Simulation summary

crystal  symmetry  case  theory  result
BaRhO6I  P312, trigonal  (11-20) surface, 7.9 Å film  LDA  ionization energy 5.46 eV
MgLa2MoO6  R-3, rhombohedral  neutral Mg_La center, 30-atom cell  PBEsol  density of states N(E) averaged over approximately E_F ± 0.4 eV 0.354 states/eV per atom; spin polarization around the Fermi energy 89.32 %; total spin magnetic moment of the cell 5 μB; highest spin moment of any atom 0.950 μB
Ta8VMo3  I4mm, tetragonal  -  MACE-MPA-0 (machine-learned potential)  volume per atom 17.2 Å3/atom
Pd8SnAs2  P-1, triclinic  (100) surface, 8.9 Å film  r2SCAN+D3(BJ)-ATM  E_surf 1.42 J/m2